isolated neutral In–Ir diatomic system, lowest electronic state found, relative to the separated-atom limit by scalar-relativistic LDA (remark: not checked against measurements) -> interaction potential at an internuclear distance of 0.9 Å 457.3 eV, interaction potential at an internuclear distance of 1 Å 287.0 eV